With rev-vdW-DF2, we obtain for an adlayer of NO on Rh(100) (1.16 nm² cell) (remark: at best metastable in rev-vdW-DF2; a forced packing, past saturation) a mean adsorption energy per adsorbate (negative if bound) (15.5 per nm²) of -1.86 eV.
Calculations on Al-terminated NiAl(100) with an adlayer of NO (1.0 nm² cell) with r2SCAN+rVV10//rev-vdW-DF2 (remark: not checked against measurements; may be too high, as it was run without spin) yield a mean adsorption energy per adsorbate (negative if bound) (1.0 per nm²) of -4.09 eV, a mean adsorption energy per adsorbate (negative if bound) (3.0 per nm²) of -3.98 eV and a mean adsorption energy per adsorbate (negative if bound) (6.0 per nm²) of -3.97 eV.